{"compound": "ordered Mg0.5Cd0.5O", "space_group": "R3m", "method": "HSE", "remark": "doubtful: it includes the strain energy of another functional's geometry", "ΔHf [eV/atom]": -1.83}
{"compound": "CuLa2Si", "space_group": "Fm-3m", "method": "optB88-vdW", "ΔHf [eV/atom]": -0.42}